Computed values

## CoGe₂ (Fm3̄m)
r2SCAN results
modulus of rigidity: 40 GPa
E: 111 GPa

## FeCoPt (Imma)
r2SCAN results
modulus of rigidity: 84 GPa
E: 222 GPa

## Li2AuSn (F-43m)
PBEsol results
modulus of rigidity: 27 GPa
E: 72 GPa

## Ge₂Te₃ (P3̄1m)
r2SCAN+rVV10 results
modulus of rigidity: 10 GPa
E: 24 GPa

## Cs4HgGa12Sb6P4 (R-3)
r2SCAN results
modulus of rigidity: 36 GPa
E: 87 GPa

## TiTa₂B₃ (Cmcm)
r2SCAN+D4 results
modulus of rigidity: 222 GPa
E: 527 GPa

## K₂CuVSe₂S₂ (C2/c)
r2SCAN results
modulus of rigidity: 11 GPa
E: 29 GPa

## Se₂S (P2₁/c)
r2SCAN results
modulus of rigidity: 7 GPa
E: 17 GPa

## Sn₃TaO₈ (Immm)
r2SCAN results
modulus of rigidity: 98 GPa
E: 249 GPa

## LiSr₄CeCd₄P₇ (R3m)
r2SCAN results
modulus of rigidity: 36 GPa
E: 90 GPa

## Rh₃SnGe₂ (P6̄2m)
r2SCAN results
modulus of rigidity: 76 GPa
E: 197 GPa

## AcC₂ (I4/mmm)
r2SCAN results
modulus of rigidity: 38 GPa
E: 100 GPa

## NdRhSe3 (Cmcm)
r2SCAN results
modulus of rigidity: 51 GPa
E: 129 GPa

## Mg₄MnTe₄S (I4̄)
r2SCAN+rVV10 results
modulus of rigidity: 14 GPa
E: 38 GPa

## LiAl₅S₈ (P4₃32)
r2SCAN results
modulus of rigidity: 50 GPa
E: 127 GPa

## FeOF (Pmn2₁)
r2SCAN+U results
modulus of rigidity: 62 GPa
E: 165 GPa

## TlPbF₃ (Pnma)
r2SCAN+rVV10 results
modulus of rigidity: 11 GPa
E: 30 GPa

## Zr3TiSbTe3 (P-6m2)
r2SCAN results
modulus of rigidity: 64 GPa
E: 155 GPa

## CaY₃O₂N₂ (R3̄m)
r2SCAN results
modulus of rigidity: 106 GPa
E: 257 GPa

## Se₂O₅ (P2₁/c)
r2SCAN+D4 results
modulus of rigidity: 11 GPa
E: 28 GPa

## LiMgCuGa (F-43m)
r2SCAN results
modulus of rigidity: 18 GPa
E: 48 GPa

## K₃Ta₂As (Cmcm)
r2SCAN results
modulus of rigidity: 8 GPa
E: 21 GPa

## OsBeGe (P4/nmm)
r2SCAN results
modulus of rigidity: 153 GPa
E: 369 GPa

## La₇Po₈ (Fm3̄m)
r2SCAN+rVV10 results
modulus of rigidity: 23 GPa
E: 60 GPa